Calculated properties

amorphous SiOCN with 11 at.% H (Si$_{40}$O$_{40}$N$_{18}$C$_{10}$H$_{14}$ model), reaction Si-O + CH3OH → Si-OCH3 + H-O of one molecule with one Si-O bond, single reaction site picked for a low TS: breaking bond 1.63 Å, first shell of attacked Si 4 O, first shell of leaving O 2 Si, angle at leaving atom 144° by PBE0-D3(BJ) on r²SCAN+rVV10 geometries (remark: the same calculation in r2SCAN+rVV10 missed its lab check on reaction energies; the glass is a bond-switching model) → reaction energy (from the free gas and the empty glass, negative if favourable) -0.72 eV
Zr substituting for Ti in amorphous TiB$_2$, unweighted average over sites by r2SCAN (remark: not checked against measurements; a learned potential made the glass; sites were chosen for an easy hop of the host's atom) → binding energy to a neighbouring Ti vacancy (positive if they attract) 0.22 eV, barrier to hop into a neighbouring Ti vacancy 1.67 eV, activation energy of the vacancy hop relative to Ti's own (barrier difference less binding) -0.27 eV
monoclinic HfO2 (P21/c), Si on Hf's site next to Zr on Hf's site, charge +1, spin 1/2, about C1 symmetry, nucleus: Zr with 7 O at 2.01 to 2.52 Å, part of the defect, 4.1 Å from the atom with the most spin by PBEsol on HSE06 geometries (remark: the isotropic part is numerically unsure by about 3 MHz; the isotropic part lacks core polarization) → isotropic ⁹¹Zr hyperfine coupling a -0.62 MHz
In-Zn-O in the amorphous phase (In:Zn at. ratio 1:2), In atom (bonded to 4 O; to 5 O without the defect; 2.75 Å from the defect) at an O vacancy holding two H (charge 0; as two H on metals; the missing O was bonded to 2 In and 2 Zn; nearest metals Zn at 1.9 Å, In at 2.4 Å, Zn at 2.6 Å, In at 2.8 Å and Zn at 3.0 Å) by r2SCAN (remark: not checked against measurements; a learned potential made the glass; with the core hole its sign may differ) → initial-state In 1s binding-energy shift (relative to its element's mean in the defect-free film) 0.35 eV, initial-state In 1s binding-energy shift (relative to the same atom without the defect) 0.22 eV
the aqueous cleavage of the Ga-O bond of GaF2(H2O)-OGa(OH)2(H2O) (a cluster model of Ga2O3) by HCl, 3 further explicit waters, etchant at 1 mol/L, its parts already together, a path on which the metal first binds the new group by ωB97M-V/SMD//B3LYP-D4 (remark: this method missed its lab check; the metal has fewer neighbors than in many solids, so may react far more easily than its film; the metal may hold too few waters; ωB97M-V's barriers on metals are below measured ones; forms with a further bridge, which can be much lower, were left out) → gas-phase electronic part of the Gibbs energy barrier at 25 °C 60.5 kJ/mol, continuum solvation part of the Gibbs energy barrier at 25 °C -22.5 kJ/mol, zero-point part of the Gibbs energy barrier at 25 °C -2.9 kJ/mol, thermal enthalpy part of the Gibbs energy barrier at 25 °C -2.1 kJ/mol, entropic (-TΔS) part of the Gibbs energy barrier at 25 °C 3.1 kJ/mol
tetragonal Hf$_{0.5}$Zr$_{0.5}$O$_2$ (P42/nmc) doped with nitrogen on 3.12% of the anion sites, charge-balanced by oxygen vacancies on 1.56% of the O sites, on a (111) polar-phase template at -2% epitaxial strain, in its own energetically favored orientation, one Hf$_{16}$Zr$_{16}$O$_{61}$N$_2$ quasirandom configuration by PBEsol (remark: not checked against measurements) → shortest edge of the pseudocubic cell 5.064 Å, middle edge of the pseudocubic cell 5.074 Å, longest edge of the pseudocubic cell 5.137 Å
In-Zn-O in the amorphous phase (In:Zn at. ratio 2:1), In atom (neighbours O at 2.09, 2.10, 2.11, 2.17 and 2.48 Å; H at 1.87 Å; nearest metal Zn at 3.21 Å; 1.87 Å from the defect) at an O vacancy holding two H (charge 0; as two H on metals; the missing O was bonded to 3 In and 1 Zn; nearest metals In at 2.0 Å, In at 2.1 Å, In at 2.4 Å, Zn at 2.7 Å and In at 3.3 Å) by r2SCAN (remark: not checked against measurements; a learned potential made the glass; with the core hole its sign may differ) → initial-state In 1s binding-energy shift (relative to its element's mean in the defect-free film) -0.45 eV, initial-state In 1s binding-energy shift (relative to the same atom without the defect) 0.12 eV
amorphous phase of In-Ga-Zn-O with 4:1:1 cation stoichiometry, O atom (neighbours Ga at 1.93 Å (which has 4 O), In at 2.11 Å (5 O), In at 2.13 Å (5 O), In at 2.24 Å (6 O)), quenched sample no. 5, free of defects, convolved with a 1 eV broadening function, energies calibrated on the observed peak of ZnO by r²SCAN with half a core hole (remark: not checked against measurements; a learned potential made the glass) → peak cross-section of the O K-edge absorption (1st of 5 peaks) 1.12 Mb, peak cross-section of the O K-edge absorption (2nd of 5 peaks) 0.90 Mb, peak cross-section of the O K-edge absorption (3rd of 5 peaks) 0.92 Mb, peak cross-section of the O K-edge absorption (4th of 5 peaks) 0.52 Mb, peak cross-section of the O K-edge absorption (5th of 5 peaks) 0.54 Mb
wurtzite gallium nitride (#186), Fe-F pair (Fe$_{Ga}$–F$_{N}$), charge +2, spin 5/2, about Cs symmetry, nucleus: Ga with 4 N at 1.93 to 1.96 Å, 3.2 Å from the atom with the most spin, mean of 2 alike, the lower in isotropic coupling's size of 2 such by DD-PBE0 on HSE06 geometries → quadrupole coupling eQVzz/h of ⁶⁹Ga -9.10 MHz, net spin on the atom (in its Voronoi cell) 0.012 electrons
Al(C2H5)2(hfac) adsorbed on Al/Cu-terminated η2-CuAl(001) (axes b < c < a), hfac: hexafluoroacetylacetonate by rev-vdW-DF2 → longest C-F bond length within the adsorbate 1.37 Å
gaseous CoFCl2, name: dichlorofluorocobalt by G0W0@ωB97X-D3(BJ)//ωB97X-D3(BJ) (remark: not checked against measurements) → binding energy of occupied level 1 (counted from the highest, with levels of like energy grouped) 12.0 eV, binding energy of occupied level 2 (counted from the highest, with levels of like energy grouped) 12.1 eV, binding energy of occupied level 3 (counted from the highest, with levels of like energy grouped) 12.3 eV, binding energy of occupied level 4 (counted from the highest, with levels of like energy grouped) 12.5 eV, binding energy of occupied level 5 (counted from the highest, with levels of like energy grouped) 12.6 eV, binding energy of occupied level 6 (counted from the highest, with levels of like energy grouped) 12.6 eV
amorphous In-Ga-Zn oxide (In:Ga:Zn = 3:2:1), In atom (bonded to 5 O; 3.53 Å from the defect) at an O vacancy (charge +2; the missing O was bonded to 1 In and 2 Ga; nearest metals Ga at 1.7 Å, In at 2.4 Å, Ga at 2.9 Å, Ga at 3.0 Å and In at 3.4 Å) by LAK on r²SCAN geometries (remark: such values missed their lab check, which had only other elements; a learned potential made the glass; includes a lasting rearrangement of the glass) → quadrupole coupling C_Q of ¹¹⁵In -315 MHz
h-boron nitride (#194), H at an interstitial site (H$_{i}$), spin state with total moment 1 μB for defect charge 0 and 0 μB for defect charge -1 by r2SCAN (remark: one charge is never the lowest (negative U); this method missed its lab check) → transition level above valence band (0/-1) 2.02 eV, transition level below conduction band (0/-1) 2.77 eV
AlP (F-43m), interstitial F at the P core of the 30° Shockley partial, Burgers vector 1/6⟨112⟩, line along ⟨110⟩, glide plane (111), core structure: glide set, with its core atoms paired along the line, one defect per 15.5 Å of line by r2SCAN (remark: this method missed its lab check in Si; the clean dislocation would itself be charged; includes the potential of a charged line, which depends on the cell) → binding energy to the dislocation (positive if they attract, charge -1) 1.38 eV
gaseous Fe(CO)2(NO)2, name: dicarbonyldinitrosyliron by binary-encounter-Bethe (BEB) theory on G0W0 levels//ωB97X-D3(BJ) (remark: not checked against measurements; spin-contaminated) → total electron-impact ionization cross section at 70 eV 15.5 Å², total electron-impact ionization cross section at 100 eV 16.1 Å², total electron-impact ionization cross section at 200 eV 14.2 Å², total electron-impact ionization cross section at 500 eV 9.19 Å², total electron-impact ionization cross section at 1000 eV 5.81 Å²
intact Al–O bond near the interface between Al$_2$O$_3$ and 4H-SiC(0001), 1.3 Å into the amorphous Al2O3 from interface 1, the Si face, (0001), of 4H-SiC against Al2O3, total charge 0, reaction: among the atoms of Al-O + HF, a step that breaks O-H and forms O-H by HSE06 (remark: one path at one site in one model; not checked against measurements) → energy of the initial state relative to the neutral site alone and HF in the gas -0.66 eV, energy of the final state relative to the neutral site alone and HF in the gas -0.27 eV